Computed values

2×1-reconstructed diamond(001) surface, otherwise fully H-terminated, reaction PH2* → PH* + H* (decomposition of an adsorbed fragment; the group's H moves to a surface C atom that is bonded to its site) at the two atoms of one dimer (C-PH2 and bare C), periodic surface cell, 1.01 nm² by transition-state theory on ωB97M-V//r²SCAN+rVV10 (remark: r2SCAN+rVV10 missed its lab check on barriers) => log10 of the rate constant in s⁻¹ at 700 °C 9.1, log10 of the rate constant in s⁻¹ at 900 °C 9.8, log10 of the rate constant in s⁻¹ at 1100 °C 10.3
the reaction Ru(PhEt)(chd)* → Ru(PhEt)* + chd* on Ru(0001) precovered with 0.6 PhEt per nm², 1.59 nm² cell, PhEt: ethylbenzene, chd: 1,3-cyclohexadiene by optB88-vdW//rev-vdW-DF2 (remark: the same calculation in rev-vdW-DF2 missed its lab check on clean surfaces' barriers; the barrier may be too high, as the path starts above the reactants' lowest state; further bonds break past the saddle) => energy barrier for the surface reaction from the adsorbed initial state 3.88 eV, E_a,app (from the gas-phase reactant) 2.26 eV